First-principles data

At the MACE-MPA-0 (machine-learned potential) level, a neutral Ta-on-Ag antisite in Ta2AgCu3 in P3m1 (24-atom cell, from the pure elements) shows a formation energy of 0.91 eV.
According to revPBE, a neutral N vacancy defect (next to 1 Al and 3 Ga) in Al2 Ga1 N3 in P3m1 (24-atom simulation cell, with respect to the elemental phases) (remark: doubtful: it includes the strain energy of another functional's geometry) has a formation energy of 3.45 eV.
According to GGA-PBEsol, a neutral Ge-on-Si antisite defect (site 2 of 2) in Ge1 O8 Si3 in C2/m (36-atom simulation cell, with respect to the elemental phases) has a formation energy of 3.33 eV.
At the GGA-PBE level, a neutral Zn vacancy defect in zinc germanium phosphide in P-4m2 (32-atom simulation cell, with respect to the elemental phases) (remark: doubtful: it includes the strain energy of another functional's geometry) shows a formation energy of 2.37 eV.
At the TPSS level, a neutral Sn-on-Si antisite defect (next to 3 C) in C4 Ge1 Si3 Sn2 in Cm (30-atom simulation cell, with respect to the elemental phases) (remark: doubtful: it includes the strain energy of another functional's geometry) shows a formation energy of 0.36 eV.
According to PBE+D4, a neutral Sb vacancy in La4Sb3 in I-43d (28-atom cell, La-rich) (remark: doubtful: it includes the strain energy of another functional's geometry) has a formation energy of 1.29 eV.
According to GGA-PBEsol, neutral interstitial Si in orthorhombic barium disilicide (Ba-rich limit, 24-atom supercell) (remark: doubtful: it includes the strain energy of another functional's geometry) has a formation energy of 1.96 eV.
According to r²SCAN+SOC, a neutral Si vacancy defect (next to 3 Ge, 3 Mo, 2 Si and 2 W) in Ge2 Mo1 Si2 W1 in Amm2 (36-atom simulation cell, with respect to the elemental phases) (remark: doubtful: it includes the strain energy of another functional's geometry) has a formation energy of 2.31 eV.
At the MACE-MPA-0+D3(BJ) (machine-learned potential) level, a neutral N vacancy (site 4 of 4) in In3GaN4 in P3m1 (32-atom cell, from the pure elements) shows a formation energy of 1.20 eV.
According to GGA-PBE, a neutral Sn-on-Si antisite in Sn7Si in P-43m (32-atom cell, Sn-rich) has a formation energy of 0.01 eV.
At the GGA-PBEsol level, a neutral Ge vacancy defect in Ge3 N8 Si3 in P-6 (28-atom simulation cell, with respect to the elemental phases) shows a formation energy of 9.47 eV.
At the GGA-PBEsol level, a neutral O vacancy defect (site 2 of 4) in zirconium silicate in Imm2 (36-atom simulation cell, with respect to the elemental phases) shows a formation energy of 5.36 eV.
According to DFT-LDA, a neutral S vacancy defect (site 2 of 3) in Mo2 S3 Te1 in P3m1 (24-atom simulation cell, with respect to the elemental phases) (remark: doubtful: it includes the strain energy of another functional's geometry) has a formation energy of 3.73 eV.
According to GGA-PBE, a neutral Si vacancy defect (next to 1 Ge, 4 Si and 5 W) in Ge1 Mo1 Si7 W3 in I4mm (24-atom simulation cell, with respect to the elemental phases) has a formation energy of 2.48 eV.
According to GGA-PBE, a neutral Mo vacancy defect (site 1 of 2) in delta-molybdenum mononitride in P63mc (N-rich limit, 32-atom supercell) (remark: doubtful) has a formation energy of 0.10 eV.
At the MACE-MPA-0 (machine-learned potential) level, a neutral O interstitial in B-Ta2O5 in C2/c (28-atom cell, Ta-rich) shows a formation energy of 5.93 eV.
At the GGA-PBEsol level, a neutral Ti vacancy in TiAl2 in Cmcm (36-atom cell, Ti-rich) shows a formation energy of 2.19 eV.
At the MACE-MPA-0 (machine-learned potential) level, a neutral N vacancy defect (next to 3 Ga and 1 In) in Ga3 In1 N4 in Amm2 (-0.5% biaxial strain in the (010) plane (cubic {110}), 32-atom supercell, referenced to the pure elements) shows a formation energy of 2.22 eV.
According to GGA-PBEsol, a neutral N vacancy defect (next to 2 Nb and 4 V) in N2 Nb1 V1 in Pmma (32-atom simulation cell, with respect to the elemental phases) (remark: doubtful: it includes the strain energy of another functional's geometry) has a formation energy of 3.26 eV.
At the r²SCAN level, a neutral C vacancy defect (site 2 of 2) in C4 Ge1 Si5 in Cm (30-atom simulation cell, with respect to the elemental phases) shows a formation energy of 3.89 eV.
At the GGA-PBEsol level, a neutral Te-on-Pt antisite defect in Pt1 Te1 in R-3m (Pt-rich limit, 28-atom supercell) (remark: doubtful) shows a formation energy of 1.77 eV.
At the PBE+D3(BJ) level, a neutral Si-on-Be antisite defect (site 2 of 2) in As4 Be2 Ge1 Si1 in I-4 (40-atom simulation cell, with respect to the elemental phases) shows a formation energy of 2.19 eV.
According to GGA-PBE, a neutral Si-on-Ge antisite defect (site 2 of 2) in Ge2 N8 Si2 Sn1 Zr1 in Pm (28-atom simulation cell, with respect to the elemental phases) has a formation energy of -2.22 eV.
According to r²SCAN, a neutral O vacancy defect in cuprite cuprous oxide (Cu-rich limit, 24-atom supercell) (remark: doubtful: it includes the strain energy of another functional's geometry) has a formation energy of 0.84 eV.